Calculated properties

With r2SCAN-D4/SMD//B3LYP-D4, we obtain for the cleavage of the Si–O bond by HF in water for the Si(OH)2F-OSiH3 cluster model of SiO2 (microsolvated by 4 extra waters, 1 mol/L etchant, associative route) (remark: this method missed its lab check; in ωB97M-V/SMD it lies below a neighboring minimum, so is no barrier from that side) a relative Gibbs energy of TS3 (Si-O scission, 25 °C, separated reactants = 0) of 32.3 kJ/mol. Calculations on breaking of the Si-H bond of SiH3-H by OH⁻ ions accompanied by N(CH3)4⁺ in aqueous solution (associative mechanism, 3 additional explicit waters, preformed etchant complex at 1 mol/L) with ωB97M-V/C-PCM//B3LYP-D4 (remark: this method missed its lab check; in ωB97M-V/SMD it lies below a neighboring minimum, so is no barrier from that side) yield a Gibbs free energy of TS3 (H transfer) relative to the separated reactants at 25 °C of 25.5 kJ/mol.